{"compound": "α-cristobalite SiO2(101) with 4.9 single silanols per nm²", "system": "band of the O-H stretch of weakly hydrogen-bonded OH bonded to Si (the higher in wavenumber of 2 such; one mode per cell) at the reacting site after the step O-SiMe3* + MoO2Cl2 → O-MoO2Cl* + SiMe3Cl (earlier: SiMe3(NMe2) binds at O-H and loses NMe2 as HNMe2), 1.6 nm² cell", "method": "r2SCAN+rVV10", "remark": "such values missed their lab check in r2SCAN+rVV10; the product may have lower forms; rough for a hydrogen-bonded group", "0→1 transition wavenumber (Morse oscillator estimate) [cm-1]": 3583}